DFT results

Q: What does r2SCAN+rVV10 give for the band of the O-H stretch of hydrogen-bonded OH2 bonded to Al (the 3rd highest in wavenumber of 6 such; one mode per cell) on AlN(0001), with OH on three in four of the top Al atoms and H2O on the rest (1.0 nm² cell) (remark: the slab has an unscreened polarization field; noisy force constants)?
A: The Cartesian harmonic force constant k coupling the two atoms along their bond is 30.9 eV/Å².